low-density non-crystalline InGaZnO<sub>4</sub> (mass density 5.24 g/cm³), O atom (bonded to 1 In, 1 Ga and 2 Zn; to 1 In, 1 Ga and 1 Zn without the defect; 3.05 Å from the defect) at an O vacancy (charge 0; the missing O was bonded to 1 In and 2 Zn; nearest metals Zn at 1.6 Å, In at 1.8 Å, Zn at 2.1 Å, Zn at 3.8 Å and In at 4.0 Å) by LAK on r2SCAN geometries (remark: such values missed their lab check; a learned potential made the glass) -> C_Q (e²qQ/h) of ¹⁷O -3.75 MHz